Simulation summary

| Formula | Space group | Theory | Bulk modulus [GPa] |
|---|---|---|---|
| BaAg2Cl6 | Immm | r²SCAN+rVV10 | 40 |